Calculated properties

## complex of one oxygen vacancy and 2 hydrogen atoms near the a-ZrO2/a-SiO2 interface, within non-crystalline ZrO2, 1.2 Å from interface no. 1
r2SCAN results
remark: one site in one model; the defect moves or rebonds away from this site; a lower structure may be missing; the passivant doesn't stay bonded at the defect; a nearby site is lower; a lower state of another sort isn't counted; not checked against measurements
E_bind(2 H) referenced to free atoms, positive for binding, at EF = EV of a-ZrO2: 8.32 eV
E_bind(2 H) referenced to free atoms, positive for binding, at EF = midgap of a-ZrO2: 4.32 eV